First-principles data

potassium iron telluride KFeTe2 (space group C2/c, no. 15)
functional: PBE
formation enthalpy: -0.47 eV per atom